Simulation summary

When RbKNa2Se2 (P4mm, tetragonal) is calculated with r2SCAN+rVV10, the ΔEf is -1.3 eV/atom.

We ran DFT (r2SCAN) on Sr2Zn6Sn3 (P-62m, hexagonal) and found that its volume is 23 A^3/atom.

We ran r2SCAN+rVV10 on Cs2CeAcS4 (P2/m, monoclinic) and found that its VBM offset between the two spin channels is 1.96 eV and its energy separation between the spin-up and spin-down conduction band minima is 0.05 eV.

When CaCu2AlSi (Imm2, orthorhombic) is calculated with DFT (r2SCAN) (remark: metallic, and in good metals electrons carry most of the heat), the B/G is 1.98, the longitudinal sound velocity is 5.80 km/s, the transverse sound velocity is 3.19 km/s, the mean sound speed is 3.55 km/s, the Debye characteristic temperature is 412 K and the minimum lattice thermal conductivity is 1.0 W/mK.

We ran r2SCAN+U on MgTiV(PO4)3 (Cc, monoclinic) and found that its electric field gradient Vzz at Mg is -1.00 ×10²¹ V/m², its electric field gradient asymmetry η at the magnesium nucleus is 0.20, its absolute value of the nuclear quadrupole coupling constant of magnesium is 4.79 MHz, its highest Mg NQR frequency is 1.43 MHz, its electric field gradient Vzz at Ti is -0.45 ×10²¹ V/m² and its electric field gradient asymmetry η at the titanium nucleus is 0.60.

When CrMn3Co4 (I4/mmm, tetragonal) is calculated with DFT (r2SCAN), the volume is 12 A^3/atom.

We ran DFT (r2SCAN) on BaCaPb (Pnma, orthorhombic) and found that its Ba 5p electron count per atom (filled states) is 6.0, its occupied Ba 5p band center relative to the valence band maximum is -14.02 eV, its Pb 6s electron count per atom (filled states) is 1.8, its occupied Pb 6s band center relative to the valence band maximum is -7.75 eV, its Pb 6p electron count per atom (filled states) is 4.5 and its occupied Pb 6p band center relative to the valence band maximum is -0.87 eV.

We ran r2SCAN+U+rVV10 on Rb2CoI4 (P2_1/m, monoclinic) and found that its rate of change of the band gap with pressure is -160 meV/GPa, its computed volumetric deformation potential of the energy gap is 1.81 eV, its computed hydrostatic deformation potential of the lowest direct gap (dE/d ln V) is 1.77 eV, its d ln μ/d ln V of the magnetic moment μ is 0.04 and its bulk modulus −V(∂P/∂V) is 11.3 GPa.